Compound & Symmetry & experiment & Method & Remark & Result \\
\hline
GeNb$_{3}$(PO$_{4}$)$_{6}$ & R3 & - & r2SCAN & - & band-gap shift per unit pressure 45.7 meV/GPa; calculated V(dE_g/dV) -2.79 eV; calculated direct band gap deformation potential ∂E$_{g}$,dir/∂ln V -2.82 eV; bulk modulus (K) 61.1 GPa \\
La2ZnZrO6 & R-3 & - & r2SCAN & - & band-gap shift per unit pressure -16.1 meV/GPa; calculated V(dE_g/dV) 2.47 eV; calculated direct band gap deformation potential ∂E$_{g}$,dir/∂ln V 2.47 eV; bulk modulus (K) 153 GPa \\
LaPtO$_{3}$ & C2/m & - & r2SCAN & - & band-gap shift per unit pressure 15.3 meV/GPa; calculated V(dE_g/dV) -2.39 eV; calculated direct band gap deformation potential ∂E$_{g}$,dir/∂ln V -2.39 eV; bulk modulus (K) 156 GPa \\
Hg2CdTe2S & Cmc21 & - & r2SCAN+rVV10 & - & band-gap shift per unit pressure 50.5 meV/GPa; calculated V(dE_g/dV) -2.43 eV; calculated direct band gap deformation potential ∂E$_{g}$,dir/∂ln V -2.43 eV; bulk modulus (K) 48.2 GPa \\
KNa2AuO2 & Pnnm & - & r2SCAN & - & band-gap shift per unit pressure 97.0 meV/GPa; calculated V(dE_g/dV) -3.41 eV; calculated direct band gap deformation potential ∂E$_{g}$,dir/∂ln V -3.58 eV; bulk modulus (K) 35.1 GPa \\
Sr$_{6}$ScAl(BO$_{3}$)$_{6}$ & R-3 & - & r2SCAN & - & band-gap shift per unit pressure 32.8 meV/GPa; calculated V(dE_g/dV) -3.20 eV; calculated direct band gap deformation potential ∂E$_{g}$,dir/∂ln V -3.41 eV; bulk modulus (K) 97.5 GPa \\
Na$_{4}$NiTeO$_{6}$ & P-1 & - & r2SCAN+U & - & band-gap shift per unit pressure 38.6 meV/GPa; calculated V(dE_g/dV) -3.26 eV; calculated direct band gap deformation potential ∂E$_{g}$,dir/∂ln V -3.45 eV; normalized volume derivative of the magnetic moment, (V/M)(dM/dV) -0.01; bulk modulus (K) 84.5 GPa \\
V$_{2}$Si$_{2}$O$_{7}$ & P-1 & - & r2SCAN+U & - & band-gap shift per unit pressure -12.0 meV/GPa; calculated V(dE_g/dV) 2.06 eV; calculated direct band gap deformation potential ∂E$_{g}$,dir/∂ln V 2.02 eV; normalized volume derivative of the magnetic moment, (V/M)(dM/dV) 0.24; bulk modulus (K) 171 GPa \\
CuPdF$_{4}$ & Pc & - & r2SCAN & - & band-gap shift per unit pressure -23.7 meV/GPa; calculated V(dE_g/dV) 1.86 eV; calculated direct band gap deformation potential ∂E$_{g}$,dir/∂ln V 1.76 eV; normalized volume derivative of the magnetic moment, (V/M)(dM/dV) 0.11; bulk modulus (K) 78.7 GPa \\
NaLaP$_{4}$O$_{12}$ & P2$_{1}$/c & - & r2SCAN & - & band-gap shift per unit pressure 127 meV/GPa; calculated V(dE_g/dV) -5.88 eV; calculated direct band gap deformation potential ∂E$_{g}$,dir/∂ln V -5.86 eV; bulk modulus (K) 46.2 GPa \\
pyrochlore holmium stannate & - & - & r2SCAN & 4f levels left out & band-gap shift per unit pressure 36.0 meV/GPa; calculated V(dE_g/dV) -6.89 eV; calculated direct band gap deformation potential ∂E$_{g}$,dir/∂ln V -6.89 eV; bulk modulus (K) 192 GPa \\
Lu$_{2}$MgS$_{4}$ thiospinel & - & - & r2SCAN & - & band-gap shift per unit pressure -29.9 meV/GPa; calculated V(dE_g/dV) 2.11 eV; calculated direct band gap deformation potential ∂E$_{g}$,dir/∂ln V 2.11 eV; bulk modulus (K) 70.6 GPa \\
La$_{2}$CoPdO$_{6}$ & R-3 & - & r2SCAN+U & - & band-gap shift per unit pressure 0.0 meV/GPa; calculated V(dE_g/dV) 0.01 eV; calculated direct band gap deformation potential ∂E$_{g}$,dir/∂ln V -0.03 eV; normalized volume derivative of the magnetic moment, (V/M)(dM/dV) 0.17; bulk modulus (K) 168 GPa \\
NaCl-type lithium bromide & - & bulk modulus = 23.8 GPa & r2SCAN & - & band-gap shift per unit pressure 176 meV/GPa; calculated V(dE_g/dV) -4.90 eV; calculated direct band gap deformation potential ∂E$_{g}$,dir/∂ln V -4.91 eV; bulk modulus (K) 27.9 GPa \\
CsFeMo2O8 & P-3, trigonal & - & r2SCAN+U & - & band-gap shift per unit pressure 52.0 meV/GPa; calculated V(dE_g/dV) -0.78 eV; calculated direct band gap deformation potential ∂E$_{g}$,dir/∂ln V -0.77 eV; normalized volume derivative of the magnetic moment, (V/M)(dM/dV) 0.01; bulk modulus (K) 14.9 GPa \\
Y$_{4}$Si$_{2}$O$_{7}$S$_{3}$ & I4$_{1}$/amd & - & r2SCAN & - & band-gap shift per unit pressure 3.0 meV/GPa; calculated V(dE_g/dV) -0.38 eV; calculated direct band gap deformation potential ∂E$_{g}$,dir/∂ln V -0.38 eV; bulk modulus (K) 128 GPa \\
Hf$_{2}$ON$_{2}$ & P1 & - & r2SCAN & - & band-gap shift per unit pressure -5.6 meV/GPa; calculated V(dE_g/dV) 1.26 eV; calculated direct band gap deformation potential ∂E$_{g}$,dir/∂ln V 1.00 eV; bulk modulus (K) 225 GPa \\
La3BeSbS7 & P63 & - & r2SCAN & - & band-gap shift per unit pressure -100 meV/GPa; calculated V(dE_g/dV) 4.62 eV; calculated direct band gap deformation potential ∂E$_{g}$,dir/∂ln V 4.62 eV; bulk modulus (K) 46.1 GPa \\
Gd$_{2}$MoO$_{6}$ & I4$_{1}$/acd & - & r2SCAN & - & band-gap shift per unit pressure -49.4 meV/GPa; calculated V(dE_g/dV) 5.87 eV; calculated direct band gap deformation potential ∂E$_{g}$,dir/∂ln V 5.89 eV; normalized volume derivative of the magnetic moment, (V/M)(dM/dV) 0.02; bulk modulus (K) 119 GPa \\
niobium pentoxide & P2$_{1}$/m & - & r2SCAN+rVV10 & - & band-gap shift per unit pressure -63.5 meV/GPa; calculated V(dE_g/dV) 2.30 eV; calculated direct band gap deformation potential ∂E$_{g}$,dir/∂ln V 0.92 eV; bulk modulus (K) 36.2 GPa \\
RbIrCdH$_{6}$ & P312 & - & r2SCAN & - & band-gap shift per unit pressure -12.7 meV/GPa; calculated V(dE_g/dV) 0.40 eV; calculated direct band gap deformation potential ∂E$_{g}$,dir/∂ln V -0.38 eV; bulk modulus (K) 31.4 GPa \\
AgGaGeSe$_{4}$ & I-4 & - & r2SCAN+rVV10 & - & band-gap shift per unit pressure 27.7 meV/GPa; calculated V(dE_g/dV) -1.03 eV; bulk modulus (K) 37.1 GPa \\
Cs$_{2}$CuF$_{6}$ & I4/mmm & - & r2SCAN & - & band-gap shift per unit pressure -30.0 meV/GPa; calculated V(dE_g/dV) 0.57 eV; calculated direct band gap deformation potential ∂E$_{g}$,dir/∂ln V 0.57 eV; normalized volume derivative of the magnetic moment, (V/M)(dM/dV) 0.02; bulk modulus (K) 19.2 GPa \\
C$_{18}$H$_{30}$CdN$_{4}$O$_{6}$S$_{2}$ & P-1 & - & r2SCAN+rVV10 & - & band-gap shift per unit pressure -65.4 meV/GPa; calculated V(dE_g/dV) 0.96 eV; calculated direct band gap deformation potential ∂E$_{g}$,dir/∂ln V 1.09 eV; bulk modulus (K) 14.7 GPa \\
NiTi$_{2}$(PO$_{4}$)$_{3}$ & R-3c & - & r2SCAN+U & - & band-gap shift per unit pressure 0.6 meV/GPa; calculated V(dE_g/dV) -0.09 eV; calculated direct band gap deformation potential ∂E$_{g}$,dir/∂ln V -0.11 eV; normalized volume derivative of the magnetic moment, (V/M)(dM/dV) 0.14; bulk modulus (K) 145 GPa \\
Sr$_{2}$LaGaSe$_{5}$ & Cmc2$_{1}$ & - & r2SCAN+rVV10 & - & band-gap shift per unit pressure -16.9 meV/GPa; calculated V(dE_g/dV) 0.69 eV; calculated direct band gap deformation potential ∂E$_{g}$,dir/∂ln V 0.69 eV; bulk modulus (K) 41.2 GPa \\
BaLa$_{2}$Te$_{4}$ & Cmcm & - & r2SCAN+rVV10 & - & band-gap shift per unit pressure -76.4 meV/GPa; calculated V(dE_g/dV) 2.98 eV; calculated direct band gap deformation potential ∂E$_{g}$,dir/∂ln V 2.76 eV; bulk modulus (K) 39.0 GPa \\
Mg$_{2}$(O$_{2}$)F$_{5}$ & Cmmm & - & r2SCAN & - & band-gap shift per unit pressure 24.6 meV/GPa; calculated V(dE_g/dV) -1.99 eV; calculated direct band gap deformation potential ∂E$_{g}$,dir/∂ln V -2.10 eV; normalized volume derivative of the magnetic moment, (V/M)(dM/dV) 0.38; bulk modulus (K) 80.7 GPa \\
NaCoPO4 & P21/c & - & r2SCAN+U & - & band-gap shift per unit pressure 45.1 meV/GPa; calculated V(dE_g/dV) -2.18 eV; calculated direct band gap deformation potential ∂E$_{g}$,dir/∂ln V -2.18 eV; normalized volume derivative of the magnetic moment, (V/M)(dM/dV) 0.01; bulk modulus (K) 48.4 GPa \\
PtGeTe & P2$_{1}$3 & - & r2SCAN & - & band-gap shift per unit pressure 14.9 meV/GPa; calculated V(dE_g/dV) -1.80 eV; calculated direct band gap deformation potential ∂E$_{g}$,dir/∂ln V -1.80 eV; bulk modulus (K) 121 GPa \\
cadmium selenate & Pmn2$_{1}$ & - & r2SCAN & - & band-gap shift per unit pressure 26.4 meV/GPa; calculated V(dE_g/dV) -1.43 eV; calculated direct band gap deformation potential ∂E$_{g}$,dir/∂ln V -2.61 eV; bulk modulus (K) 54.4 GPa \\
Ge7Si9 & P1 & - & r2SCAN & - & band-gap shift per unit pressure -16.3 meV/GPa; calculated V(dE_g/dV) 1.41 eV; calculated direct band gap deformation potential ∂E$_{g}$,dir/∂ln V 1.60 eV; bulk modulus (K) 86.1 GPa \\